Calculated properties

Formula & Case & Theory & Remark & Dissociation energy at 0 K [eV] \\
\hline
gas-phase dissociation Se(SiMe3)2 → Se(SiMe3) + SiMe3 & - & r²SCAN-D4//ωB97X-D3(BJ) & not checked against measurements & 3.40 \\
gas-phase atomization of CrO to Cr + O & - & B2GP-PLYP-D3(BJ)//ωB97X-D3(BJ) & not checked against measurements; spin-contaminated & 3.96 \\
reaction SiF₂I(g) → SiF₂(g) + I(g) & - & B2GP-PLYP-D3(BJ)//ωB97X-D3(BJ) & not checked against measurements & 1.20 \\
the gas-phase dissociation VOBr → VBr + O & - & B2GP-PLYP-D3(BJ)//ωB97X-D3(BJ) & not checked against measurements & 6.69 \\
reaction SeO₂Br₂(g) → SeOBr₂(g) + O(g) & - & CCSD(T)//ωB97X-D3(BJ) & not checked against measurements & 2.33 \\
the gas-phase dissociation InMe(hfac) → In(hfac) + CH3 & hfac: hexafluoroacetylacetonato & B2GP-PLYP-D3(BJ)//ωB97X-D3(BJ) & not checked against measurements & 0.55 \\
gas-phase dissociation SiMe2(NEt2) → SiMe2 + NEt2 & - & ωB97M-V//ωB97X-D3(BJ) & not checked against measurements & 2.73 \\
gas-phase dissociation TiCl(NMe2)2 → TiCl(NMe2) + NMe2 & - & ωB97M-V//ωB97X-D3(BJ) & not checked against measurements & 3.46 \\
reaction TeH(CF₃)(g) → Te(CF₃)(g) + H(g) & - & r²SCAN-D4//ωB97X-D3(BJ) & not checked against measurements & 2.71 \\
InF(NH₂) + NH₂ dissociation channel of the isolated InF(NH₂)₂ molecule & - & ωB97M-V//ωB97X-D3(BJ) & not checked against measurements & 3.00 \\
the gas-phase dissociation HfCl4(PMe3) → HfCl3(PMe3) + Cl & - & B2GP-PLYP-D3(BJ)//ωB97X-D3(BJ) & not checked against measurements & 5.15 \\
the gas-phase dissociation SeI3 → SeI2 + I & - & B2GP-PLYP-D3(BJ)//ωB97X-D3(BJ) & not checked against measurements & 0.39 \\
gas-phase dissociation AlH2(NEtMe) → AlH2 + NEtMe & - & ωB97M-V//ωB97X-D3(BJ) & not checked against measurements & 4.08 \\
gas-phase dissociation HfCpF → HfF + Cp & - & CCSD(T)//ωB97X-D3(BJ) & not checked against measurements & 4.22 \\
the gas-phase dissociation IrF6 → IrF5 + F & - & ωB97M-V//ωB97X-D3(BJ) & not checked against measurements; includes a large, rough spin-orbit shift & 2.86 \\
gas-phase dissociation TaCl4(dmae) → TaCl4 + dmae & dmae: 2-dimethylaminoethoxo & B2GP-PLYP-D3(BJ)//ωB97X-D3(BJ) & not checked against measurements & 5.32 \\
the gas-phase dissociation MoCl4(NMe2) → MoCl4 + NMe2 & - & ωB97M-V//ωB97X-D3(BJ) & not checked against measurements & 1.64 \\
reaction TaBr₅(g) → TaBr₄(g) + Br(g) & - & ωB97M-V//ωB97X-D3(BJ) & not checked against measurements & 2.61 \\
gas-phase dissociation SiF3(NEtMe) → SiF3 + NEtMe & - & B2GP-PLYP-D3(BJ)//ωB97X-D3(BJ) & not checked against measurements & 4.49 \\
gas-phase dissociation GaMe(OEt) → GaMe + OEt & - & PBE0-D3(BJ)//ωB97X-D3(BJ) & not checked against measurements; a structure keeps a stray imaginary mode & 2.20 \\
reaction SeOBr(g) → SeBr(g) + O(g) & - & PBE0-D3(BJ)//ωB97X-D3(BJ) & not checked against measurements & 3.85 \\
InCl + H₂O dissociation channel of the isolated InCl(OH₂) molecule & - & B2GP-PLYP-D3(BJ)//ωB97X-D3(BJ) & not checked against measurements & 0.36 \\
gas-phase dissociation BMe2(NH2) → BMe2 + NH2 & - & CCSD(T)//ωB97X-D3(BJ) & not checked against measurements & 5.81 \\
the gas-phase dissociation TaCl5(thf) → TaCl4(thf) + Cl & thf: tetrahydrofuran & ωB97M-V//ωB97X-D3(BJ) & not checked against measurements & 3.57 \\
the gas-phase dissociation HMe-amd → CH3NHC(CH3)NCH2 + H & parent molecule: N,N'-dimethylacetamidine & r²SCAN-D4//ωB97X-D3(BJ) & not checked against measurements & 3.41 \\
the gas-phase dissociation ReOCl3 → ReOCl2 + Cl & - & ωB97M-V//ωB97X-D3(BJ) & not checked against measurements & 3.02 \\
reaction BH₂(CO)(g) → BH(CO)(g) + H(g) & - & CCSD(T)//ωB97X-D3(BJ) & not checked against measurements & 3.89 \\
reaction P(O)H₂(g) → P(O)H(g) + H(g) & - & PBE0-D3(BJ)//ωB97X-D3(BJ) & not checked against measurements & 2.21 \\
gas-phase dissociation InHMe → InH + CH3 & - & B2GP-PLYP-D3(BJ)//ωB97X-D3(BJ) & not checked against measurements & 1.05 \\
gas-phase dissociation NbEtF4 → NbEtF3 + F & - & r²SCAN-D4//ωB97X-D3(BJ) & not checked against measurements & 5.57 \\
reaction GaCl(NH₂)₂(g) → Ga(NH₂)₂(g) + Cl(g) & - & CCSD(T)//ωB97X-D3(BJ) & not checked against measurements & 4.59 \\
reaction PtOBr(g) → PtO(g) + Br(g) & - & ωB97M-V//ωB97X-D3(BJ) & not checked against measurements; a ground state's spin is unsure; spin-contaminated & 2.75 \\